Ge2H6O2Te (space group Cmcm) by r2SCAN+D3(BJ)-ATM → hole mass (harmonic mean over directions) 2.599 m_e
NaBaP (space group F-43m) by r²SCAN (remark: doubtful) → hole mass (harmonic mean over directions) 1.454 m_e
MgPSe3 (space group R-3) by GLLB-SC → hole mass (harmonic mean over directions) 0.924 m_e
InGaSTe (space group Ima2) by LDA → hole mass (harmonic mean over directions) 0.230 m_e
SrTiV2O8 (space group C2/m) by PBEsol → hole mass (harmonic mean over directions) 2.145 m_e, energy relative to the P-3m1 structure -9.92 meV/atom
C6H9N5Pd (space group P-1) by r2SCAN+rVV10 (remark: doubtful) → hole mass (harmonic mean over directions) 4.138 m_e
Al2Si4S11 (space group P-1) by r2SCAN+D3(BJ) → hole mass (harmonic mean over directions) 1.836 m_e
SrTaNO2 (space group Pmc21), uniaxial strain ∥ [010]: +2%, transverse dimensions constant by WC → hole mass (harmonic mean over directions) 0.714 m_e
scheelite-type YVO4 by r²SCAN → hole mass (harmonic mean over directions) 2.213 m_e
Cs3TaSeTe3 (space group R3m) by MVS → hole mass (harmonic mean over directions) 1.180 m_e
Lu2Cu2SrPbS6 (space group Amm2) by PBEsol → hole mass (harmonic mean over directions) 1.150 m_e
LiAg2TaSe4 (space group P-42m) by PBEsol → hole mass (harmonic mean over directions) 0.693 m_e, shear modulus (Hill average) 8.24 GPa, Young's modulus (Hill average) 21.44 GPa, elastic constant C11 52.66 GPa, elastic constant C12 9.58 GPa
C4H20Cl6Ir2O6 (space group P-1), +1.6% biaxial strain in the (001) plane, other dimensions held by r2SCAN+D3(BJ) (remark: doubtful) → hole mass (harmonic mean over directions) 7.948 m_e
CaF2 (space group P42/mnm) by PBEsol+U → hole mass (harmonic mean over directions) 4.556 m_e
La2AlLuO6 (space group Pm), +1% axial strain in the [001] direction by PBEsol (remark: doubtful) → hole mass (harmonic mean over directions) 2.293 m_e
dolomite-type MgCdC2O6 (space group R-3), -3% uniaxial strain along [11-20] by PBEsol (remark: doubtful) → hole mass (harmonic mean over directions) 2.508 m_e